According to DFT (r2SCAN), antiperovskite Mn3PtN (Pm-3m) has a mean Bader basin volume V_Bader of Mn of 10.1 Å³, a mean Bader basin volume V_Bader of Pt of 23.5 Å³ and a mean Bader basin volume V_Bader of N of 9.7 Å³.
According to r2SCAN+rVV10, C13H12ClN3O4 (C2/c) has a mean Bader basin volume V_Bader of C of 9.6 Å³, a mean Bader basin volume V_Bader of H of 5.1 Å³, a mean Bader basin volume V_Bader of O of 16.9 Å³, a mean Bader basin volume V_Bader of N of 15.1 Å³ and a mean Bader basin volume V_Bader of Cl of 5.4 Å³.
At the r2SCAN+rVV10 level, Cs6Cl5F (C2/m) shows a mean Bader basin volume V_Bader of Cs of 39.2 Å³, a mean Bader basin volume V_Bader of Cl of 38.9 Å³ and a mean Bader basin volume V_Bader of F of 20.5 Å³.
At the DFT (r2SCAN) level, PtRhSr6 (P-31c) shows a mean Bader basin volume V_Bader of Sr of 34.1 Å³, a mean Bader basin volume V_Bader of Rh of 68.4 Å³ and a mean Bader basin volume V_Bader of Pt of 60.7 Å³.
According to r2SCAN+rVV10, C10H18 (P21/c) has a mean Bader basin volume V_Bader of C of 10.1 Å³ and a mean Bader basin volume V_Bader of H of 6.8 Å³.
At the DFT (r2SCAN) level, Ag5Ga2In (Immm) shows a mean Bader basin volume V_Bader of Ag of 18.1 Å³, a mean Bader basin volume V_Bader of In of 20.4 Å³ and a mean Bader basin volume V_Bader of Ga of 16.1 Å³.
According to r2SCAN+rVV10, CdHgSe2 (Pmn21) has a mean Bader basin volume V_Bader of Hg of 27.2 Å³, a mean Bader basin volume V_Bader of Cd of 22.2 Å³ and a mean Bader basin volume V_Bader of Se of 32.6 Å³.
According to DFT (r2SCAN), Cd3O4Tl (Pmn21) has a mean Bader basin volume V_Bader of Tl of 22.2 Å³, a mean Bader basin volume V_Bader of Cd of 18.2 Å³ and a mean Bader basin volume V_Bader of O of 14.7 Å³.